clean copper (110) versus OH-terminated amorphous SiO2 (4.1 OH/nm²), initial uptake of tricarbonyl(trimethylenemethane)ruthenium with no inhibitor, 10 Pa precursor partial pressure by transition-state theory on r2SCAN+rVV10 (no better than guessing on published processes) (remark: this method missed its lab check on sticking probabilities; first steps on ideal surfaces, not a film's selectivity; one patch of a glass that a learned potential made; the limits are for a further step that takes 1 s or no time; the reference surface relaxed to a lower form; the slab has a lower form; this approach missed its lab check on selectivity; uptake on Cu(110) may be too high) → lower bound on log10 of the ratio of uptake rates, Cu(110) to SiO2, at 250 °C 7.3, lower bound on log10 of the ratio of uptake rates, Cu(110) to SiO2, at 350 °C 7.0, upper bound on log10 of the uptake-rate ratio, Cu(110) to SiO2, at 250 °C 8.8, upper bound on log10 of the uptake-rate ratio, Cu(110) to SiO2, at 350 °C 10.3